First-principles data

With rev-vdW-DF2, we obtain for ScGe2SbTe5 (P3m1) ((0001) in-plane biaxial strain of -3%) (remark: doubtful: the gap is so narrow that the bands may be inverted) a hole effective mass (harmonic mean over directions) of 0.124 m0. Calculations on Cs4BiTaCl12 (R-3m) ((0001) in-plane biaxial strain of +0.5%) with WC yield a hole effective mass (harmonic mean over directions) of 3.505 m0. Calculations on Mg2Zn3O5 (Imm2) with DFT-r2SCAN yield a hole effective mass (harmonic mean over directions) of 1.241 m0. Calculations on CSi2O6 (C2) with DFT-PBE yield a hole effective mass (harmonic mean over directions) of 2.745 m0, a Voigt–Reuss–Hill shear modulus of 63.53 GPa, a Hill Young's modulus EH of 151.1 GPa, a Poisson's ratio from the Hill-averaged bulk and shear moduli of 0.189 and a longitudinal acoustic velocity (polycrystalline average) of 7.661 km/s. With DFT-PBEsol, we obtain for Mg2GeSiN4 (Pc) a hole effective mass (harmonic mean over directions) of 1.648 m0. Calculations on W3MoSe8 (P-6m2) with DFT-PBEsol yield a hole effective mass (harmonic mean over directions) of 0.946 m0. With DFT-PBEsol, we obtain for Pb2HfZrO6 (P4/mmm) (remark: doubtful) a hole effective mass (harmonic mean over directions) of 0.457 m0. With DFT-PBEsol, we obtain for an isolated sheet of Hf3ZrSe8 (uniaxially strained by +6% along a shortest lattice vector) a hole effective mass (harmonic mean over directions) of 0.174 m0. With DFT-r2SCAN, we obtain for rocksalt calcium selenide a hole effective mass (harmonic mean over directions) of 0.430 m0. With r2SCAN+D3(BJ)-ATM, we obtain for InAlMgO4 (R3m) (sheared by +3% between the [11-20] and [0001] axes) (remark: doubtful) a hole effective mass (harmonic mean over directions) of 2.286 m0. Calculations on HgZn7SeTe7 (Pm) (+1% uniaxial strain along [001]) with DFT-r2SCAN yield a hole effective mass (harmonic mean over directions) of 0.267 m0, an energy difference ΔE with respect to the unstrained lattice of 0.758 meV per atom and a uniaxial stress σ (positive in tension) of 0.889 GPa. With DFT-PBEsol, we obtain for MgZn5S6 (P3m1) a hole effective mass (harmonic mean over directions) of 0.469 m0. With GLLB-SC, we obtain for ZnCd2WN4 (Pc) (under biaxial strain of +1.5% in the (001) plane, other dimensions fixed) a hole effective mass (harmonic mean over directions) of 1.425 m0. With DFT-PBE, we obtain for Cd2Zn3S4Se (R3m) (under biaxial strain of -3.6% in the (0001) plane, other dimensions fixed) a hole effective mass (harmonic mean over directions) of 0.349 m0, an energy difference ΔE with respect to the unstrained lattice of 26.52 meV per atom and an average in-plane stress (tensile positive) of -5.452 GPa. With DFT-PBEsol, we obtain for Na5InS4 (P21/m) (+1.5% biaxial strain in the (010) plane) a hole effective mass (harmonic mean over directions) of 0.650 m0, an energy difference ΔE with respect to the unstrained lattice of 0.825 meV per atom and an average in-plane stress (tensile positive) of 0.522 GPa. Calculations on TiGe3O8 (C2/m) (under biaxial strain of +2% in the (010) plane, other dimensions fixed) with DFT-PBE yield a hole effective mass (harmonic mean over directions) of 1.550 m0. Calculations on InGaS2 (R3m) (under biaxial strain of +2% in the (0001) plane, other dimensions fixed) with PBE+D3(BJ) yield a hole effective mass (harmonic mean over directions) of 0.283 m0, an energy difference ΔE with respect to the unstrained lattice of 6.131 meV per atom and an average in-plane stress (tensile positive) of 2.111 GPa. With DFT (LDA), we obtain for TiWO5 (I4mm) (remark: doubtful) a hole effective mass (harmonic mean over directions) of 1.396 m0. With revPBE, we obtain for scheelite-type zirconium germanate (remark: doubtful) a hole effective mass (harmonic mean over directions) of 1.592 m0. With DFT (LDA), we obtain for TiO2-II (Pbcn) (-1% uniaxial strain along [001]) a hole effective mass (harmonic mean over directions) of 1.494 m0, an energy difference ΔE with respect to the unstrained lattice of 0.912 meV per atom and a uniaxial stress σ (positive in tension) of -2.713 GPa. Measurements on unstrained TiO2 (anatase, I41/amd) find a hole mass of 0.8 m_e. With DFT-PBEsol, we obtain for GeBi2Sb2Te7 (P3m1) (remark: doubtful: the gap is so narrow that the bands may be inverted) a hole effective mass (harmonic mean over directions) of 0.071 m0. With LAK, we obtain for ZrSiO4 (zirconium silicate) (P-4m2) (using the ZrTiO4 cell parameters) a hole effective mass (harmonic mean over directions) of 0.820 m0. With SCAN, we obtain for SnGe3Se3Te (Pm) (sheared by +5.4% between the [100] and [010] axes) (remark: doubtful: the gap is so narrow that the bands may be inverted) a hole effective mass (harmonic mean over directions) of 0.254 m0. With DFT-PBE, we obtain for TlGaF4 (I-4m2) a hole effective mass (harmonic mean over directions) of 1.507 m0.